Calculated properties

Formula, Symmetry, Case, Functional, Calculated energy gap [eV]
RbKCl2, Fm-3m, "(110) surface, 8.1 Å film", OFR2, 4.37